{"formula": "bare α-quartz SiO2(0001), closed by siloxane bridges", "case": "band of the scissor of CH2 bonded to C and N (mixed with the antisymmetric deformation of CH3 bonded to N; antisymmetric deformation of CH3 bonded to C; the lower in wavenumber of 2 such; one mode per cell) at the reacting site after the step Hf(NEtMe)4 → Hf(NEtMe)3* + NEtMe*, 1.4 nm² cell", "xc": "r2SCAN+rVV10", "remark": "the product may have lower forms", "contribution of the assigned motion to the band [%]": 51}
{"formula": "Ge(100)-(2×1) with coadsorbed OH and H (one pair per dimer, all OH along one edge of the dimer row)", "case": "band of the rock of CH3 bonded to C (the 2nd highest in wavenumber of 3 such; 3 modes per cell) at the reacting site after the step O-H* + Hf(NEtMe)4 → O-Hf(NEtMe)3* + HNEtMe, 1.3 nm² cell", "xc": "r2SCAN+rVV10", "remark": "the product may have lower forms", "contribution of the assigned motion to the band [%]": 26}
{"formula": "Si(001)-2×1 with adsorbed H on all spectator sites", "case": "band of the bend of SiH bonded to Cl and two Si (mixed with the wag of SiH2 bonded to two Si; the lower in wavenumber of 2 such; one mode per cell) at the reacting site before the step Cl* + H* → HCl(g) (with both atoms from the first of two neighbouring top atoms that aren't dimerised (SiH-Cl and SiH-H); each site atom also has an outer H), 2.4 nm² cell", "xc": "r2SCAN+rVV10", "contribution of the assigned motion to the band [%]": 62}
{"formula": "β-Si3N4(0001) with 6.0 NH2 and 6.0 NH per nm²", "case": "band of the umbrella of SiH3 bonded to N (mixed with the antisymmetric deformation of SiH3 bonded to N; one mode per cell) at the reacting site after the step N-H* + SiH3(NiPr2) → N-SiH3* + HNiPr2, 1.5 nm² cell", "xc": "r2SCAN+rVV10", "remark": "the product may have lower forms", "contribution of the assigned motion to the band [%]": 64}